When the band of the rock of CH3 bonded to Si (mixed with the antisymmetric Si-C stretch of CH3 bonded to Si; the 2nd highest in wavenumber of 3 such; 2 modes per cell) at the reacting site before the step O-SiMe3* + SiCl4 → O-SiCl3* + SiMe3Cl (earlier: SiMe3(NMe2) binds at O-H and loses NMe2 as HNMe2) on α-cristobalite SiO2(101) with 4.9 single silanols per nm² (1.6 nm² cell) is calculated with r2SCAN+rVV10 (remark: not checked against measurements), the IR band intensity per simulation cell (electric field along the surface normal) is 0.2 km/mol.
When oxygen-doped wurtzite Al₀.₇₅Sc₀.₂₅N (6.25% of the anion sites) with 2.08% compensating cation vacancies ((0001) film, +2% biaxial strain, Al₃₅Sc₁₂N₄₅O₃ SQS cell, homogeneous polarization switching via the h-BN-like structure) is calculated with r2SCAN+rVV10 (remark: not checked against measurements), the energy barrier to polarisation reversal, ΔEb is 161.8 meV per formula unit and the ΔE between final and initial polarization states, E_final − E_initial, with dopants kept on their original sites is 9.6 meV per formula unit.
We ran r2SCAN-D4//ωB97X-D3(BJ) on the gas-phase dissociative ionization e⁻ + InCl2(iPr-amd) → InCl(iPr-amd)⁺ + Cl + 2 e⁻ (iPr-amd: N,N'-diisopropylacetamidinato) (remark: not checked against measurements) and found that its thermodynamic threshold energy at 0 K is 10.31 eV.
We ran PBEsol (partly with r2SCAN force constants) + T-matrix and Boltzmann transport on Ti replacing Al (TiAl) in aluminium antimonide (q = -1, S = 2/2, without phonon–carrier scattering, n_def = 1×10²⁰ cm⁻³) (remark: the same calculation in r2SCAN missed its lab check on dopants that give free carriers; leaves out scattering by the defect's spin or reorientation) and found that its lattice thermal conductivity κL at room temperature in the mass-only approximation for defect scattering is 38.9 W/m·K.
When adsorbed AlCl₃ → adsorbed AlCl₂ + adsorbed Cl on Al/Ni-terminated NiAl(110) bearing 3.0 Me-amd ligands per nm² (1.64 nm² cell, Me-amd: N,N'-dimethylacetamidinate) is calculated with RPBE//rev-vdW-DF2 (remark: the reactant is unbound in this method, so this means little), the activation energy from the adsorbed reactant is 0.24 eV.
When hydrolytic cleavage of the germanium–silicon bond of the SiGe model compound GeH₂(SiH₃)-SiH₃ by H2O in an aqueous medium (alternative direct route with no adduct rather than the lowest route found, in neat water with 2 additional explicit waters) is calculated with r2SCAN-D4/SMD//B3LYP-D4 (remark: this method missed its lab check; ωB97M-V's barriers for Ge and SiGe are far above those from measured etch rates), the effective activation Gibbs energy at 25 °C (maximum rise above the lowest preceding minimum, reactants included) is 208.6 kJ mol⁻¹.
We ran r2SCAN+rVV10 on rescaled rev-vdW-DF2 geometries on Nb in place of one Rh atom 4.3 Å below the Rh(111) surface (remark: the same calculation in rev-vdW-DF2 missed its lab check on pure metals; the slab may have a lower magnetic state) and found that its substitution energy E_sub (Nb on the Rh site, elemental solid reference states) is -1.98 eV.
When the product complex for the gas-phase ligand-exchange reaction TaH₂(CH₃)Cl₂ + AlH₃ → TaH₃Cl₂ + AlH₂(CH₃) (spin-zero state) is calculated with ωB97X-D3(BJ), the Al–C distance (bond formed in the reaction) is 1.95 Å and the Al-C Mayer bond order (bond formed by the reaction) is 1.10.